Calculated properties

ωB97M-V//ωB97X-D3(BJ) run on gas-phase reaction SiCl3(CH2CH2CH3) + Si(OH)(CH3)(OSiH3)2 → Si(CH3)(OSiH3)2(OSiCl2(CH2CH2CH3)) + HCl, second reactant: a molecular model of a silanol beside a methyl; surface modeled: a low-k organosilicate finished: Eckart tunnelling correction κ for the highest-energy TS at 100 °C = 1, Eckart tunnelling correction κ for the highest-energy TS at 200 °C = 1, Eckart tunnelling correction κ for the highest-energy TS at 300 °C = 1, Eckart tunnelling correction κ for the highest-energy TS at 400 °C = 1
ωB97M-V//ωB97X-D3(BJ) run on formation of MoOI4 and N2 from MoI4 and N2O by gas-phase O-atom transfer (remark: spin-contaminated) finished: Eckart tunneling correction factor for the highest transition state on the singlet pathway at 100 °C = 16, Eckart tunneling correction factor for the highest transition state on the singlet pathway at 200 °C = 3.8, Eckart tunneling correction factor for the highest transition state on the singlet pathway at 300 °C = 2.3, Eckart tunneling correction factor for the highest transition state on the singlet pathway at 400 °C = 1.8
ωB97M-V//ωB97X-D3(BJ) run on homogeneous gas-phase protolytic reaction between SiH2I2 and HCOOH producing SiH2IOCHO and HI finished: Eckart tunnelling correction κ for the highest-energy TS at 100 °C = 1, Eckart tunnelling correction κ for the highest-energy TS at 200 °C = 1, Eckart tunnelling correction κ for the highest-energy TS at 300 °C = 1, Eckart tunnelling correction κ for the highest-energy TS at 400 °C = 1
ωB97M-V//ωB97X-D3(BJ) run on bimolecular gas-phase exchange SiH2Cl2 + AlH3 → SiH3Cl + AlH2Cl finished: Eckart tunnelling correction κ for the highest-energy TS at 100 °C = 1, Eckart tunnelling correction κ for the highest-energy TS at 200 °C = 1, Eckart tunnelling correction κ for the highest-energy TS at 300 °C = 1, Eckart tunnelling correction κ for the highest-energy TS at 400 °C = 1